Simulation summary

We ran LAK on r²SCAN geometries on a Ga atom (bonded to 4 O; 4.00 Å from the defect) at interstitial H (charge +1; as a hydroxyl; nearest metals Ga at 2.3 Å, Zn at 2.5 Å, In at 2.5 Å, Ga at 2.6 Å and Zn at 2.9 Å) in amorphous indium gallium zinc oxide with an atomic ratio of In:Ga:Zn = 2:1:2 (remark: such values missed their lab check; a learned potential made the glass) and found that its quadrupole coupling C_Q of ⁷¹Ga is 18.4 MHz.

When a free pair of neutral scandium and yttrium atoms (pair energy minus the sum of the isolated-atom energies, lowest state found) is calculated with scalar-relativistic LDA (remark: not checked against measurements), the interaction energy (0.25 Å apart) is 8696.6 eV, the interaction energy (0.3 Å apart) is 5728.0 eV, the interaction energy (0.35 Å apart) is 3976.7 eV, the interaction energy (0.4 Å apart) is 2734.4 eV, the interaction energy (0.45 Å apart) is 1940.8 eV and the interaction energy (0.5 Å apart) is 1424.9 eV.

We ran r²SCAN + a Boltzmann size-effect model on anti-NiAs-type RhB ((0001)-oriented single crystal, current in the (0001) plane at 90° to [11-20], completely diffuse boundary scattering at the surfaces) (remark: not checked against measurements; its bulk resistivity comes from a calculation that missed its lab check) and found that its square-wire resistivity at 295 K (5 nm wide) is 51.6 μΩ cm, its square-wire resistivity at 295 K (10 nm wide) is 30.3 μΩ cm and its square-wire resistivity at 295 K (20 nm wide) is 19.4 μΩ cm.

We ran DFT (r2SCAN) on oxygen hopping between interstitial positions in 2H-AlN (path: the lowest for long-range travel, charge 0) (remark: not checked against measurements) and found that its lowest principal value of the saddle's elastic dipole less the ground state's orientation average (positive if it expands the crystal) is -5.1 eV, its middle principal value of the saddle's elastic dipole less the ground state's orientation average (positive if it expands the crystal) is 1.6 eV and its highest principal value of the saddle's elastic dipole less the ground state's orientation average (positive if it expands the crystal) is 8.5 eV.

When the electron-induced loss of a singly charged oxygen cation from gas-phase SnOCl2 leaving neutral SnCl2 and 2 free electrons is calculated with r²SCAN-D4//ωB97X-D3(BJ) (remark: not checked against measurements), the thermochemical threshold energy at 0 K is 16.13 eV.

When polar orthorhombic (Pca21) ZrO2 with Sn on 3.12% of the cation sites (stress-free, one quasi-random Zr31SnO64 cell) is calculated with r²SCAN+rVV10, the effective coordination number of Sn is 6.5, the mean bond length of Sn is 2.116 Å, the effective coordination number of Zr is 6.7, the mean bond length of Zr is 2.146 Å, the effective coordination number of O is 3.4 and the mean bond length of O is 2.144 Å.

We ran transition-state theory on rev-vdW-DF2//r²SCAN+rVV10 on the reaction OH* + CF3COOH → O2CCF3* + H2O on methylated a-SiO2 slab modeling SiOCH, bearing 2.8 Si-CH3 groups and 1.4 OH groups per nm² (surface cell area 1.45 nm², p = 10 Pa) (remark: not checked against measurements; one patch of a glass that a learned potential made; the slab may have a lower form) and found that its Arrhenius activation energy of desorption of the gaseous product (250 °C) is 0.22 eV and its log10 of the rate constant of desorption of the gaseous product in s⁻¹ (250 °C) is 12.7.

When a Cl(i) center in Co1 Si1 (space group P213) is calculated with RPBE (remark: not checked against measurements; a host atom left its site as it relaxed; may not be converged with the cell's size), the formation energy relative to that of Cl's most stable site (extreme Co-rich limit, where a native defect costs no energy) is 5.09 eV, the formation energy relative to that of Cl's most stable site (extreme Si-rich limit, where a native defect costs no energy) is 3.39 eV and the formation energy relative to that of Cl's most stable site (chemical potentials midway between their two extremes) is 4.23 eV.

We ran DFT (r2SCAN) on an O atom (bonded to 2 In and 1 Ga; to 2 In and 2 Ga without the defect; 2.04 Å from the defect) at an O vacancy (charge +2; the missing O was bonded to 2 In, 1 Ga and 1 Zn; nearest metals Zn at 2.0 Å, In at 2.3 Å, In at 2.4 Å, Ga at 2.5 Å and Ga at 2.7 Å) in amorphous indium gallium zinc oxide with an atomic ratio of In:Ga:Zn = 4:2:3 (remark: not checked against measurements; a learned potential made the glass; without the cell's charged background, about 0.2 eV higher per unit of positive charge; with the core hole its sign may differ) and found that its initial-state O 1s binding-energy shift (relative to its element's mean in the defect-free film) is 0.13 eV and its initial-state O 1s binding-energy shift (relative to the same atom without the defect) is 0.23 eV.

When an In(Al) center in normal spinel MgAl2O4 is calculated with DD-RSH-CAM (remark: this charge state isn't settled), the distance from the In atom to its nearest neighbour, O (charge -2) is 2.28 Å and the displacement of the In atom from the lattice site (charge -2) is 0.35 Å.

When an O atom (bonded to 2 Si at 1.63 Å with an angle of 130°; 3.1 Å from the defect's centre; 2.9 Å into the amorphous SiO2 from the interface) at a Si dangling bond (backed by three Si, a model of the Pb1 centre) with added NH2 (charge 0; 0.6 Å into the amorphous SiO2 from the interface) in a stack of SiO2/Si(001) is calculated with PBEsol ΔSCF on HSE06 geometries (remark: atoms' shifts narrowly missed their lab check; one small model of the interface), the core-level O 1s binding-energy shift (relative to the mean line inside the amorphous SiO2 without the defect) is -0.10 eV, the initial-state part of the O 1s shift (relative to the mean line inside the amorphous SiO2 without the defect) is 0.17 eV and the final-state (screening) part of the O 1s shift (relative to the mean line inside the amorphous SiO2 without the defect) is -0.27 eV.

When the ligand transfer O* + TiF4 → O-TiF3* + F*, which hands F to a top In atom (originally bonded to 5 O) on (111)-oriented bixbyite In2O3 with a clean surface (1.78 nm^2 surface supercell) is calculated with transition-state theory on RPBE//r²SCAN+rVV10 (remark: not checked against measurements; a higher saddle may lie on the way; the ligand ends on another atom), the log10 of the rate constant of crossing the barrier in s⁻¹ (from the adsorbed state, 150 °C) is 11.8.

When B2 AuZn (space group Pm-3m) (r2SCAN structure) is calculated with r²SCAN + Boltzmann transport with a constant mean free path (remark: not checked against measurements; the lattice has imaginary phonons at 295 K in one or more functionals), the transverse orbital magnetoresistance Δρ/ρ (averaged over three axes, with field times mean free path at 100 T nm) is 0.39 %, the transverse orbital magnetoresistance Δρ/ρ (averaged over three axes, with field times mean free path at 1000 T nm) is 15 %, the longitudinal orbital magnetoresistance Δρ/ρ (averaged over three axes, with field times mean free path at 100 T nm) is 0.15 % and the longitudinal orbital magnetoresistance Δρ/ρ (averaged over three axes, with field times mean free path at 1000 T nm) is 5.8 %.

We ran r²SCAN+rVV10//rev-vdW-DF2 on OH adsorbed on W(110) (cell cross-section 1.14 nm^2) and found that its mean formation energy per adsorbate (0.9 per nm², against H2O(g) and H2(g)) is -1.49 eV, its mean formation energy per adsorbate (3.5 per nm², against H2O(g) and H2(g)) is -1.46 eV, its mean formation energy per adsorbate (5.3 per nm², against H2O(g) and H2(g)) is -1.44 eV, its mean formation energy per adsorbate (7.0 per nm², against H2O(g) and H2(g)) is -1.43 eV, its mean formation energy per adsorbate (8.8 per nm², against H2O(g) and H2(g)) is -1.42 eV and its mean formation energy per adsorbate (10.5 per nm², against H2O(g) and H2(g)) is -1.42 eV.

When Si(OEt)4 adsorbed on Si(100)-(2×1), with one NH2 and one H on each dimer, and every NH2 on the same side of the row (undissociated, 0.85 molecules/nm²) is calculated with r²SCAN+rVV10, the net Bader charge on the adsorbate is -0.02 e and the vacuum level shift on adsorption is -0.32 eV.

We ran r²SCAN+rVV10 on zirconium-doped rocksalt Al0.75Sc0.25N, dopant site fraction 18.8%, compensating cation-vacancy site fraction 6.25% (zero stress, one Al24Sc12Zr9N48 special quasirandom structure (SQS)) and found that its mean Bader charge of Sc is 1.89 e, its mean Bader charge of Al is 2.52 e, its mean Bader charge of Zr is 2.33 e and its mean Bader charge of N is -2.17 e.

We ran DFT (r2SCAN) on Ta (space group Im-3m) (in shear on (123) along [11-1], other stresses relaxed) and found that its distance between the Ta-Ta neighbours that the load stretches most (at 10.5% shear strain) is 3.427 Å, its distance between the Ta-Ta neighbours that the load stretches most (at 11.4% shear strain) is 3.437 Å, its distance between the Ta-Ta neighbours that the load stretches most (at 12.2% shear strain) is 3.449 Å, its distance between the Ta-Ta neighbours that the load stretches most (at 14% shear strain) is 3.474 Å, its distance between the Ta-Ta neighbours that the load stretches most (at 17.5% shear strain) is 3.528 Å and its distance between the Ta-Ta neighbours that the load stretches most (at 21% shear strain) is 3.584 Å.

When an adlayer of CN on Al/Rh-terminated RhAl(110) (1.01 nm² cell) is calculated with r²SCAN+rVV10//rev-vdW-DF2 (remark: not checked against measurements), the mean formation energy per adsorbate (1.0 per nm², against CH4(g), NH3(g) and H2(g)) is 2.41 eV, the mean formation energy per adsorbate (3.0 per nm², against CH4(g), NH3(g) and H2(g)) is 2.38 eV, the mean formation energy per adsorbate (4.0 per nm², against CH4(g), NH3(g) and H2(g)) is 2.39 eV, the mean formation energy per adsorbate (5.9 per nm², against CH4(g), NH3(g) and H2(g)) is 2.58 eV, the mean formation energy per adsorbate (7.9 per nm², against CH4(g), NH3(g) and H2(g)) is 2.80 eV and the mean formation energy per adsorbate (15.8 per nm², against CH4(g), NH3(g) and H2(g)) is 4.42 eV.

We ran HSE06 on r²SCAN geometries on an H atom (of a hydroxyl; nearest O at 0.972 and 2.37 Å; its O has In at 2.24 Å (which has 6 O), In at 2.25 Å (6 O), In at 2.46 Å (5 O)) at an O vacancy holding two H (charge +2; as one H on metal and a hydroxyl; the missing O was bonded to 4 In; nearest metals In at 2.1 Å, In at 2.2 Å, In at 2.3 Å, In at 2.7 Å and In at 3.6 Å) in amorphous indium gallium zinc oxide with an atomic ratio of In:Ga:Zn = 4:1:1 (remark: such values missed their lab check, which had only other elements; a learned potential made the glass; includes a lasting rearrangement of the glass) and found that its quadrupole coupling C_Q of ²H is 0.284 MHz and its field-gradient asymmetry η is 0.02.

We ran hybrid DFT (HSE06) on a Na(W) center in 2H-WS2 (space group P63/mmc) (remark: a less sure level) and found that its zero phonon line (hole capture at charge -2) is 0.98 eV, its relaxation energy (hole capture at charge -2) is 0.04 eV, its emission peak if radiative (hole capture at charge -2) is 0.94 eV and its emission width at 300 K (hole capture at charge -2) is 0.10 eV.

We ran r²SCAN+rVV10 on a free-standing (111) slab of polar orthorhombic (Pca21) Hf0.5Zr0.5O2 with 5 cation layers (polarization along c, alternating Hf/Zr cation planes, biaxially strained by +3%, bare surfaces) (remark: not checked against measurements) and found that its mean bond length in cation layer 1 (counted from the polarization's positive face) is 2.114 Å, its mean bond length in cation layer 2 (counted from the polarization's positive face) is 2.133 Å, its mean bond length in cation layer 3 (counted from the polarization's positive face) is 2.135 Å, its mean bond length in cation layer 4 (counted from the polarization's positive face) is 2.139 Å and its mean bond length in cation layer 5 (counted from the polarization's positive face) is 2.121 Å.

We ran rev-vdW-DF2 on the elementary step *RuCl2(CO)3 + *AlH2 → *RuCl(CO)3 + *AlH2Cl on the Ru(0001) surface (remark: the barrier may be too low, as DFT didn't follow the whole path) and found that its Ru-Cl distance in the transition state (breaking bond) is 3.44 Å, its Cl-Al distance in the transition state (forming bond) is 2.59 Å, its magnitude of the transition state's imaginary frequency (rigid slab) is 97 cm-1, its net Bader charge on the adsorbate in the transition state is -0.41 e and its zero-point correction to the forward barrier is -0.01 eV.

When an O atom (bonded to 2 In and 1 Zn at 1.85 to 2.09 Å) in amorphous In-Ga-Zn oxide (In:Ga:Zn = 1:1:2) (defect-free, quenched sample 1) is calculated with DFT (r2SCAN) (remark: such values missed their lab check; a learned potential made the glass), the quadrupole coupling C_Q of ¹⁷O is 5.37 MHz and the field-gradient asymmetry η is 0.34.

When the gas-phase dissociative electron attachment e⁻ + InCl(OiPr) → In(OiPr) + Cl⁻ is calculated with CCSD(T)//ωB97X-D3(BJ) (remark: not checked against measurements), the thermochemical threshold energy at 0 K is -1.57 eV.